Simulation summary

Formula & Space group & Theory & Remark & Bulk over shear modulus & Longitudinal sound speed [km/s] & Transverse sound speed [km/s] & Mean sound speed [km/s] & Debye temperature [K] & Minimum lattice thermal conductivity [W/(m K)] \\
\hline
strontium iron cobalt phosphide (SrFeCoP₂) & I4̄m2, no. 119 & DFT (r2SCAN) & metallic, and in good metals electrons carry most of the heat & 1.58 & 5.96 & 3.49 & 3.87 & 454 & 1.1 \\
V(PO4)F & P-1 & r²SCAN+U & - & 1.53 & 6.28 & 3.72 & 4.12 & 537 & 1.5 \\